When the band of the Ga-N stretch of N bonded to three Ga and Hf (mixed with the antisymmetric Hf-N stretch of N bonded to three Ga and Hf; symmetric Ga-N stretch of N bonded to three Ga and Hf; the lower in wavenumber of 2 such; one mode per cell) at the reacting site after the step HfCl4 → HfCl3* + Cl* on bare GaN(10$\bar{1}$0) surface (1.0 nm² cell) is calculated with PBEsol (remark: not checked against measurements; the product may have lower forms; rough, from few k-points), the per-cell infrared absorption intensity summed over x and y in the surface plane is 30 km/mol. We ran rev-vdW-DF2 on the band of the O-H stretch of hydrogen-bonded OH bonded to Sn (one mode per cell) at the reacting site after the step O-SnMe3* + H2O → O-SnMe2(OH)* + CH4 (earlier: SnMe4 binds at O-H and loses Me as CH4) on amorphous InGaZnO4 with 6.9 OH per nm² (1.2 nm² cell) (remark: not checked against measurements; one small patch, and a learned potential made the glass; the product may have lower forms) and found that its absolute IR intensity A per cell (E-field perpendicular to the surface) is 12 km/mol. We ran rev-vdW-DF2 on the band of the rock of CH3 bonded to N (the highest in wavenumber of 4 such; one mode per cell) at the reacting site after the step SiMe3(NMe2) → SiMe3* + NMe2* on bare Cu(100) (1.0 nm² cell) (remark: not checked against measurements; the product may have lower forms) and found that its absolute IR intensity A per cell (E-field perpendicular to the surface) is 1.3 km/mol. When the band of the O-H stretch of OH bonded to Ru and Si (one mode per cell) at the reacting site before the step O-Ru(C5H5)* + H2O → O-Ru(OH)* + CpH (earlier: RuCp2 binds at O-H and loses Cp as CpH) on α-cristobalite SiO$_2$(101) surface with 4.9 single silanol groups per nm² (1.6 nm² cell) is calculated with rev-vdW-DF2 (remark: not checked against measurements), the absolute IR intensity A per cell (E-field perpendicular to the surface) is 6.5 km/mol. We ran PBEsol on the band of the bend of SiH bonded to Ge and two Si (2 modes per cell) beside the reacting site before the step GeH4(g) → GeH3* + H* (at two bonded surface atoms (bare Ge and bare Ge)) on otherwise hydrogen-terminated Si(110) surface (1.3 nm² cell) (remark: not checked against measurements; rough, from few k-points) and found that its per-cell infrared absorption intensity summed over x and y in the surface plane is 510 km/mol. When the band of the symmetric N-H stretch of weakly hydrogen-bonded NH2 bonded to Si (one mode per cell) at the reacting site before the step N-H* + HfCl4 → N-HfCl3* + HCl on amorphous Si$_3$N$_4$ with 4.3 NH$_2$/nm² and 4.3 NH/nm² (1.2 nm² cell) is calculated with PBEsol (remark: not checked against measurements; one small patch, and a learned potential made the glass), the absolute IR intensity A per cell (E-field perpendicular to the surface) is 5.2 km/mol. We ran PBEsol on the band of the bend of OH bonded to Hf and In (the higher in wavenumber of 2 such; one mode per cell) at the reacting site after the step O-H* + InMe3 → O-InMe2* + CH4 on hydroxyl-terminated monoclinic HfO$_2$($\bar{1}$11) with 2.3 terminal and 2.3 bridged OH per nm² (1.3 nm² cell) (remark: not checked against measurements; another conformer than in r2SCAN+rVV10; noisy force constants; the product may have lower forms) and found that its absolute IR intensity A per cell (E-field perpendicular to the surface) is 47 km/mol. We ran rev-vdW-DF2 on the band of the skeletal bend at N bonded to two C, Ru and Ta (mixed with the skeletal bend at Ta bonded to four N and three Ru; the lower in wavenumber of 2 such; 3 modes per cell) at the reacting site after the step Ta(NMe2)5 → Ta(NMe2)4* + NMe2* on bare Ru(0001) (1.0 nm² cell) (remark: not checked against measurements; the product may have lower forms) and found that its absolute IR intensity A per cell (E-field perpendicular to the surface) is 4.3 km/mol. When the band of the bend of OH bonded to two Al (2 modes per cell) at the reacting site after the step O-H* + O-SiMe2(NMe2)* → (O)2SiMe2* + HNMe2 (earlier: SiMe2(NMe2)2 binds at O-H and loses NMe2 as HNMe2) on OH-terminated α-Al$_2$O$_3$(0001) with 15.3 bridging OH nm⁻² (1.4 nm² cell) is calculated with PBEsol (remark: not checked against measurements; the product may have lower forms; less sure, as it couples to atoms that were held; rough, from few k-points), the per-cell infrared absorption intensity summed over x and y in the surface plane is 620 km/mol. We ran rev-vdW-DF2 on the band of the umbrella of CH3 bonded to N (mixed with the antisymmetric deformation of CH3 bonded to Si and W; 2 modes per cell) at the reacting site after the step SiMe3(NMe2) → SiMe3* + NMe2* on bare W(110) (1.1 nm² cell) (remark: not checked against measurements; the product may have lower forms) and found that its absolute IR intensity A per cell (E-field perpendicular to the surface) is 0.5 km/mol. We ran rev-vdW-DF2 on the band of the bend of OH bonded to Ge and Hf (the lower in wavenumber of 2 such; one mode per cell) at the reacting site after the step O-H* + HfCl4 → O-HfCl3* + HCl on (2×1)-reconstructed Ge(100) surface with each dimer capped by one OH and one H and all OH on the same side of the row (1.3 nm² cell) (remark: not checked against measurements; the product may have lower forms) and found that its absolute IR intensity A per cell (E-field perpendicular to the surface) is 0.7 km/mol. We ran r2SCAN+rVV10 on the band of the umbrella of CH3 bonded to Ir (one mode per cell) at the reacting site after the step SiMe3* → SiMe2* + Me* (earlier: SiMe3(NMe2) dissociates at its bond to NMe2) on clean Ir(111) (1.0 nm² cell) (remark: not checked against measurements; the product may have lower forms) and found that its absolute IR intensity A per cell (E-field perpendicular to the surface) is 0.0 km/mol.